r2SCAN predicts that Ga4BPAs4 (Imm2) ((100) in-plane biaxial strain of +1%) has an energy difference ΔE with respect to the unstrained lattice of 2.397 meV per atom and an average of the two in-plane principal stresses (tension taken as positive) of 1.860 GPa.
r2SCAN gives RuPtP (F-43m) (-1% biaxial strain in the (110) plane) a mass per unit volume of 12.67 g/cc, a mean nearest-neighbour distance of 2.390 Å, a shortest Pt nearest-neighbour distance of 2.394 Å, a distance from platinum to the furthest atom in its first coordination sphere of 2.417 Å and an ε⊥ (normal to the (110) plane) of 1.048 %.